* B1-SrO/B1-BaO (111) superlattice, R-3m structure, 1/1 cation layers per period, no external stress, a ≤ b ≤ c in pseudocubic notation: PBEsol on r2SCAN+rVV10 geometries (remark: not checked against measurements) mean Born effective charge of Sr along a 2.49 e, mean Born effective charge of Sr along b 2.49 e, mean Born effective charge of Sr along c 2.49 e, mean Born effective charge of Ba along a 2.74 e, mean Born effective charge of Ba along b 2.74 e, mean Born effective charge of Ba along c 2.74 e
* perovskite SrTiO3, (001) film at +3% biaxial strain, space group Ima2, pseudocubic axes a ≤ b: PBEsol on r2SCAN+rVV10 geometries (remark: not checked against measurements) mean Born effective charge of Sr along a 2.60 e, mean Born effective charge of Sr along b 2.60 e, mean Born effective charge of Sr along c 2.49 e, mean Born effective charge of Ti along a 5.78 e, mean Born effective charge of Ti along b 5.78 e, mean Born effective charge of Ti along c 6.95 e
* Ruddlesden-Popper Sr2TiO4 with Sr-site Ba substitution (x = 2/4 per formula unit), lowest arrangement found, stress-free, space group Pmma, the ideal Ruddlesden-Popper cell's axes a ≤ b: PBEsol on r2SCAN+rVV10 geometries (remark: not checked against measurements) mean Born effective charge of Sr along a 2.40 e, mean Born effective charge of Sr along b 2.40 e, mean Born effective charge of Sr along c 2.70 e, mean Born effective charge of Ba along a 2.65 e, mean Born effective charge of Ba along b 2.65 e, mean Born effective charge of Ba along c 2.93 e
* SrHfO3 perovskite, orthorhombic Pnma film, (001) epitaxy, isotropic in-plane strain +1%, pseudocubic axes b ≥ a: PBEsol on r2SCAN+rVV10 geometries (remark: not checked against measurements) mean Born effective charge of Sr along a 2.54 e, mean Born effective charge of Sr along b 2.54 e, mean Born effective charge of Sr along c 2.45 e, mean Born effective charge of Hf along a 5.69 e, mean Born effective charge of Hf along b 5.69 e, mean Born effective charge of Hf along c 5.77 e
* Ruddlesden-Popper Sr2ZrO4, stress-free, space group P42/ncm, the ideal Ruddlesden-Popper cell's axes a ≤ b: PBEsol on r2SCAN+rVV10 geometries (remark: not checked against measurements) mean Born effective charge of Sr along a 2.35 e, mean Born effective charge of Sr along b 2.35 e, mean Born effective charge of Sr along c 2.63 e, mean Born effective charge of Zr along a 5.85 e, mean Born effective charge of Zr along b 5.85 e, mean Born effective charge of Zr along c 4.98 e
* nonstoichiometric perovskite SrTiO3 missing 1 Ti and 2 O per 4-formula-unit supercell, minimum-energy configuration among those sampled, fully optimized, P1 symmetry, a ≤ b ≤ c in pseudocubic notation: PBEsol on r2SCAN+rVV10 geometries (remark: not checked against measurements) mean Born effective charge of Sr along a 2.47 e, mean Born effective charge of Sr along b 2.63 e, mean Born effective charge of Sr along c 2.39 e, mean Born effective charge of Ti along a 4.67 e, mean Born effective charge of Ti along b 4.83 e, mean Born effective charge of Ti along c 5.10 e
* Ruddlesden-Popper-type Sr4Ti3O10, (001) film clamped to the lattice of SrMoO3, space group Aea2, the ideal Ruddlesden-Popper cell's axes a ≤ b: PBEsol on r2SCAN+rVV10 geometries (remark: not checked against measurements; its symmetry isn't settled) mean Born effective charge of Sr along a 2.47 e, mean Born effective charge of Sr along b 2.47 e, mean Born effective charge of Sr along c 2.66 e, mean Born effective charge of Ti along a 6.50 e, mean Born effective charge of Ti along b 6.50 e, mean Born effective charge of Ti along c 6.24 e
* perovskite cell of 4 SrTiO3 units with 1 of its titanium atoms replaced by hafnium, stress-free, space group P1, pseudocubic axes a ≤ b ≤ c: PBEsol on r2SCAN+rVV10 geometries (remark: not checked against measurements; its symmetry isn't settled) mean Born effective charge of Sr along a 2.50 e, mean Born effective charge of Sr along b 2.50 e, mean Born effective charge of Sr along c 2.62 e, mean Born effective charge of Hf along a 6.39 e, mean Born effective charge of Hf along b 6.39 e, mean Born effective charge of Hf along c 6.49 e
* perovskite SrTiO3 with 1 Y for Ti and 1 Ta for Ti in 8 formula units, lowest arrangement found, stress-free, space group P1, pseudocubic axes a ≤ b ≤ c: PBEsol on r2SCAN+rVV10 geometries (remark: not checked against measurements) mean Born effective charge of Sr along a 2.55 e, mean Born effective charge of Sr along b 2.55 e, mean Born effective charge of Sr along c 2.54 e, mean Born effective charge of Ti along a 6.28 e, mean Born effective charge of Ti along b 6.27 e, mean Born effective charge of Ti along c 5.88 e
* perovskite cell of 4 SrTiO3 units with 1 of its titanium atoms replaced by zirconium, epitaxial (001) film, +2% in-plane biaxial strain, P1 symmetry, axes apc ≤ bpc: PBEsol on r2SCAN+rVV10 geometries (remark: not checked against measurements; for one orientation of the dopants) mean Born effective charge of Sr along a 2.56 e, mean Born effective charge of Sr along b 2.57 e, mean Born effective charge of Sr along c 2.49 e, mean Born effective charge of Zr along a 6.39 e, mean Born effective charge of Zr along b 6.39 e, mean Born effective charge of Zr along c 6.51 e
* perovskite cell of 8 SrTiO3 units with 1 of its strontium atoms replaced by cadmium, stress-free, space group C2, pseudocubic axes a ≤ b ≤ c: PBEsol on r2SCAN+rVV10 geometries (remark: not checked against measurements) mean Born effective charge of Sr along a 2.53 e, mean Born effective charge of Sr along b 2.53 e, mean Born effective charge of Sr along c 2.56 e, mean Born effective charge of Cd along a 2.56 e, mean Born effective charge of Cd along b 2.56 e, mean Born effective charge of Cd along c 2.78 e
* Ruddlesden-Popper-type Sr4Ti3O10, (001) film at -2% biaxial strain, space group Cmce, the ideal Ruddlesden-Popper cell's axes a ≤ b: PBEsol on r2SCAN+rVV10 geometries (remark: not checked against measurements) mean Born effective charge of Sr along a 2.46 e, mean Born effective charge of Sr along b 2.46 e, mean Born effective charge of Sr along c 2.67 e, mean Born effective charge of Ti along a 7.31 e, mean Born effective charge of Ti along b 7.31 e, mean Born effective charge of Ti along c 5.92 e